First-principles data

Q: What does r2SCAN give for a Sc_{Si} center in beta-trisilicon tetranitride in P6₃/m, hexagonal (net spin moment: 1 μB for charge 0, 0 μB for charge -1) (remark: this method missed its lab check)?
A: The acceptor ionization energy (0/-1) is 0.16 eV and the (0/-1) CTL below the CBM is 4.83 eV.

Q: What does r²SCAN+rVV10 + SOC give for vanadium on W's site in free-standing monolayer WS2 (2H) under 2% biaxial compression (remark: a carrier spreads over the cell; such values missed their lab check)?
A: The acceptor ionization energy (0/-1) is 0.47 eV, the (0/-1) CTL below the CBM is 1.29 eV and the vacuum-aligned ε(0/-1) is -5.18 eV.

Task: estimate the DD-RSH-CAM result for Ta on C's site in 3C-SiC in F-43m (remark: spin-orbit coupling matters here, and is left out; a less sure level; less sure for a partly filled d or f shell).
Answer: (+3/+1) CTL above the VBM 0.93 eV, (+3/+1) CTL below the CBM 1.51 eV, (+1/0) CTL above the VBM 2.39 eV and donor ionization energy (+1/0) 0.05 eV

Q: What does r²SCAN with HSE06 band edges give for a Si_{O} center in orthorhombic hafnium zirconate (HfZrO₄) in Cmmm, orthorhombic (Wyckoff 4g, CN = 1 (Hf) + 2 (Zr), ⟨d⟩ = 2.10 Å) (remark: the host's gap may be too narrow)?
A: The (+4/0) CTL above the VBM is 4.07 eV and the (+4/0) CTL below the CBM is 1.23 eV.

Q: What does HISS give for a Bi_{Si} center in quartz (silicon(IV) oxide) in P3₂21, trigonal (net spin moment: 1 μB for charge 0, 0 μB for charge -1) (remark: this method missed its lab check)?
A: The acceptor ionization energy (0/-1) is 3.86 eV and the (0/-1) CTL below the CBM is 5.11 eV.

Q: What does HSE06 give for a Mnᵢ center in monoclinic hafnium(IV) oxide in P2₁/c, monoclinic (remark: a lower state may be missing; less sure for a partly filled d or f shell; a charge may not be stable; the host's gap may be too narrow; this method missed its lab check)?
A: The (+1/0) CTL above the VBM is 4.96 eV, the donor ionization energy (+1/0) is 0.73 eV, the acceptor ionization energy (0/-1) is 5.07 eV and the (0/-1) CTL below the CBM is 0.62 eV.

Q: What does HSE06 give for a Cr_{Ga} center in monoclinic GaAl₇N₈ in Cm, monoclinic (ordered alloy) (remark: less sure for a partly filled d or f shell; a charge may not be stable; the host's gap may be too narrow; this method missed its lab check)?
A: The (+2/+1) CTL above the VBM is 0.05 eV, the (+2/+1) CTL below the CBM is 5.18 eV, the (-1/-2) CTL above the VBM is 5.04 eV and the (-1/-2) CTL below the CBM is 0.19 eV.

Q: What does HSE06 give for the Va_{Zr}-Va_{O} complex in zircon-type ZrSiO₄ (energetically preferred configuration in each charge state) (remark: not checked against measurements)?
A: The (0/-2) CTL above the VBM is 1.70 eV, the dε(0/-2)/dP, referenced to the VBM is 11 meV/GPa and the pressure dependence of the (0/-2) level depth below E_C, d(E_C − E_T)/dP is 16 meV/GPa.

Task: estimate the HSE06 result for In_S defect in a free-standing 2H-MoS₂ monolayer (remark: such values missed their lab check).
Answer: (+1/0) CTL above the VBM 0.74 eV, donor ionization energy (+1/0) 1.48 eV, vacuum-aligned ε(+1/0) -5.64 eV, acceptor ionization energy (0/-1) 1.74 eV, (0/-1) CTL below the CBM 0.48 eV and vacuum-aligned ε(0/-1) -4.64 eV

Q: What does r²SCAN+rVV10 + SOC give for free-standing 2H-WSe₂ monolayer with an Ti interstitial inside the layer (remark: the same atoms are lower as another defect; such values missed their lab check)?
A: The (-1/-2) CTL above the VBM is 2.07 eV, the (-1/-2) CTL below the CBM is -0.66 eV and the vacuum-aligned ε(-1/-2) is -3.01 eV.

Task: estimate the r²SCAN+rVV10 + SOC result for O-site S in free-standing SnO single layer (remark: an unsure charge correction; such values missed their lab check).
Answer: (-1/-2) CTL above the VBM 3.37 eV, (-1/-2) CTL below the CBM 0.03 eV and vacuum-aligned ε(-1/-2) -2.49 eV

Task: estimate the DD-r²SCAN result for a vanadium substitutional in elemental silicon-I (net spin moment: 1 μB for charge 0, 2 μB for charge -1) (remark: the spin is unsure).
Answer: acceptor ionization energy (0/-1) 0.22 eV and (0/-1) CTL below the CBM 0.93 eV

Q: What does HSE06 give for In_i (within the layer) in free-standing single-layer InSe (remark: the same atoms are lower as another defect; such values missed their lab check)?
A: The (+1/0) CTL above the VBM is 1.53 eV, the donor ionization energy (+1/0) is 0.74 eV, the vacuum-aligned ε(+1/0) is -4.90 eV, the acceptor ionization energy (0/-1) is 2.01 eV, the (0/-1) CTL below the CBM is 0.26 eV and the vacuum-aligned ε(0/-1) is -4.43 eV.

Q: What does rev-vdW-DF2 give for Ag adsorbed on free-standing single-layer h-BN (remark: such values missed their lab check)?
A: The (+1/0) CTL above the VBM is 0.12 eV, the vacuum-aligned ε(+1/0) is -5.85 eV, the acceptor ionization energy (0/-1) is 3.62 eV and the vacuum-aligned ε(0/-1) is -2.35 eV.

Task: estimate the r2SCAN result for interstitial Ir in alpha-Al2O3 in R-3c (net spin 0 μB at charge +3 and 1 μB at charge +2, in a metastable form at charge +2) (remark: the same atoms are lower as another defect; this method missed its lab check).
Answer: (+3/+2) CTL above the VBM 3.80 eV and (+3/+2) CTL below the CBM 3.35 eV

Q: What does HSE06 give for a Ptᵢ center in wurtzite gallium mononitride in P6₃mc, hexagonal (energetically preferred configuration in each charge state) (remark: not checked against measurements)?
A: The (+1/0) CTL above the VBM is 1.18 eV, the dε(+1/0)/dP, referenced to the VBM is -2 meV/GPa and the pressure dependence of the (+1/0) level depth below E_C, d(E_C − E_T)/dP is 40 meV/GPa.

Q: What does DD-RSH-CAM give for a W_{Ga} center in β-gallium sesquioxide in C2/m, monoclinic (4i Wyckoff site, 6 O neighbours, mean distance 2.00 Å) (remark: spin-orbit coupling matters here, and is left out; less sure for a partly filled d or f shell; the host's gap may be too wide)?
A: The (+3/+2) CTL above the VBM is 2.73 eV, the (+3/+2) CTL below the CBM is 3.01 eV, the (+2/+1) CTL above the VBM is 3.81 eV, the (+2/+1) CTL below the CBM is 1.93 eV, the (+1/0) CTL above the VBM is 4.92 eV and the donor ionization energy (+1/0) is 0.83 eV.

Q: What does HSE06 give for an Al_{Mo} center in 2H-molybdenum(IV) selenide (remark: not checked against measurements)?
A: The acceptor ionization energy (0/-1) is 0.52 eV, the (0/-1) CTL below the CBM is 0.89 eV, the (-1/-2) CTL above the VBM is 0.96 eV and the (-1/-2) CTL below the CBM is 0.46 eV.

Q: What does G₀W₀@r²SCAN + r²SCAN relaxation energies give for a Si_{Zn} center in cubic zinc monoselenide (remark: a charge may not be stable; the host's gap may be too narrow; not converged with the cell's size; not checked against measurements)?
A: The (+2/+1) CTL above the VBM is 1.99 eV and the (+1/0) CTL above the VBM is 1.97 eV.

Task: estimate the r²SCAN with HSE06 band edges + a polaron self-interaction correction result for a Liᵢ center in ferroelectric orthorhombic zirconium(IV) oxide (remark: the carriers may be the host's own; a lower state may be missing; the host's gap may be too narrow; the carriers probably lie mostly on the host's atoms).
Answer: (+1/0) CTL above the VBM 4.79 eV and donor ionization energy (+1/0) 0.71 eV

Q: What does r²SCAN with HSE06 band edges give for a Moᵢ center in w-aluminium nitride (remark: a lower state may be missing; less sure for a partly filled d or f shell; the host's gap may be too narrow)?
A: The (+1/0) CTL above the VBM is 3.72 eV and the donor ionization energy (+1/0) is 1.88 eV.

Task: estimate the dielectric-dependent range-separated hybrid r²SCAN result for Pb on Sn's site in free-standing monolayer 1T-SnS2 (remark: one charge is never the lowest in HSE06 (negative U); such values missed their lab check).
Answer: (+2/+1) CTL above the VBM 0.89 eV, (+2/+1) CTL below the CBM 2.70 eV and vacuum-aligned ε(+2/+1) -7.14 eV

Q: What does HSE06 give for substrate-free 1L-GaS with one adsorbed S atom (remark: the same atoms are lower as another defect; such values missed their lab check)?
A: The (+1/0) CTL above the VBM is 0.20 eV, the donor ionization energy (+1/0) is 3.04 eV and the vacuum-aligned ε(+1/0) is -6.58 eV.

Task: estimate the G₀W₀@r²SCAN + r²SCAN+rVV10 relaxation energies result for a Br_{Se} center in monoclinic diarsenic triselenide in P2₁/c, monoclinic (Wyckoff position 4e, coordinated by 2 As at 2.43 Å on average) (remark: not converged with the cell's size; not checked against measurements).
Answer: acceptor ionization energy (0/-1) 1.30 eV

Q: What does r²SCAN with HSE06 band edges give for a Mnᵢ center in anatase titanium(IV) oxide (remark: a lower state may be missing; less sure for a partly filled d or f shell; the host's gap is unsure)?
A: The (+4/+3) CTL above the VBM is 1.63 eV, the (+4/+3) CTL below the CBM is 2.00 eV, the (+3/+2) CTL above the VBM is 3.42 eV and the (+3/+2) CTL below the CBM is 0.21 eV.

Q: What does DD-RSH-CAM give for a Cuᵢ center in B1 magnesium monoxide (remark: a lower state may be missing; less sure for a partly filled d or f shell; the host's gap may be too wide; this method missed its lab check)?
A: The (+2/+1) CTL above the VBM is 3.05 eV, the (+2/+1) CTL below the CBM is 5.47 eV, the (+1/0) CTL above the VBM is 7.96 eV, the donor ionization energy (+1/0) is 0.57 eV, the acceptor ionization energy (0/-1) is 8.33 eV and the (0/-1) CTL below the CBM is 0.20 eV.

Task: estimate the HSE06 result for a Mg_{B} center in zinc-blende boron monoarsenide (remark: may be too deep; not checked against measurements).
Answer: acceptor ionization energy (0/-1) 0.44 eV and (0/-1) CTL below the CBM 1.39 eV

Task: estimate the r2SCAN result for a P_{O} center in monoclinic indium gallium zinc oxide (InGaZnO₄) in P2/m, monoclinic (ordered cation sublattice, most stable configuration taken separately for each charge state) (remark: its two charges lie on unlike sites or axes; not checked against measurements).
Answer: (+1/-1) CTL above the VBM 1.63 eV, dε(+1/-1)/dP, referenced to the VBM -3 meV/GPa and pressure dependence of the (+1/-1) level depth below E_C, d(E_C − E_T)/dP 23 meV/GPa

Task: estimate the dielectric-dependent range-separated hybrid r²SCAN result for Ge on S's site in free-standing monolayer GeS (puckered) (remark: the defect holds the carrier little better than the perfect sheet does; an unsure charge correction; a charge is only barely stable; such values missed their lab check).
Answer: (-1/-2) CTL above the VBM 3.13 eV, (-1/-2) CTL below the CBM 0.33 eV and vacuum-aligned ε(-1/-2) -3.02 eV

Task: estimate the r²SCAN+rVV10 result for S on Zr's site in free-standing monolayer 1T-ZrS2 (remark: the carrier is lower when delocalised; one charge is never the lowest in HSE06 (negative U); an unsure charge correction; such values missed their lab check).
Answer: (+2/+1) CTL above the VBM 0.30 eV, (+2/+1) CTL below the CBM 1.23 eV and vacuum-aligned ε(+2/+1) -6.50 eV

Task: estimate the DD-RSH-CAM result for a B_{O} center in cubic dysprosium sesquioxide (Dy₂O₃) in Ia3̄, cubic (remark: a charge may not be stable; the host's gap may be too wide; 4f levels left out).
Answer: (+2/+1) CTL above the VBM 5.19 eV, (+2/+1) CTL below the CBM 1.55 eV, (+1/0) CTL above the VBM 5.25 eV, donor ionization energy (+1/0) 1.49 eV, acceptor ionization energy (0/-1) 5.34 eV and (0/-1) CTL below the CBM 1.40 eV

Task: estimate the DD-RSH-CAM result for an Oᵢ center in orthorhombic GeAsSe in Pnna, orthorhombic (remark: a lower state may be missing; this method missed its lab check).
Answer: (0/-2) CTL above the VBM 2.08 eV and (0/-2) CTL below the CBM 0.40 eV